Simulation summary

Q: What does r2SCAN ΔSCF on r2SCAN+rVV10 geometries give for a surface Ta atom (bonded to 10 Ta, and to Cl of the adsorbate; level with the adsorbate-free surface's top heavy atom; one of 5 alike) beside the adsorbed product of the step WCl5 → WCl4* + Cl* on bare Ta(110) (coverage 0.81 per nm²) (remark: its lab check passed, but had no case like this; the product may have lower forms)?
A: The core-level Ta 4f7/2 binding energy (from the Fermi level, calibrated to one measured line) is 21.99 eV, the core-level Ta 4f7/2 binding-energy shift (relative to the substrate's own line) is 0.42 eV, the initial-state part of the Ta 4f7/2 shift (relative to the substrate's own line) is 0.55 eV and the final-state (screening) part of the Ta 4f7/2 shift (relative to the substrate's own line) is -0.13 eV.

Q: What does RPBE ΔSCF on r2SCAN+rVV10 geometries give for a surface Ta atom (bonded to 5 N, and to O of the adsorbate; 0.6 Å below the adsorbate-free surface's top heavy atom) beside intact adsorbed SiMe3(OMe) on bare cubic TaN(100), distorted (coverage 0.65 per nm²) (remark: its lab check passed, but had no case like this; the thin slab distorts; the surface is metastable, as it has a lower form; the slab is probably too thin, so it may be 0.4 eV off; its calibration, in a metal, may not carry over; at best metastable, as a reacted form is lower)?
A: The core-level Ta 4f7/2 binding energy (from the Fermi level, calibrated to one measured line) is 23.91 eV.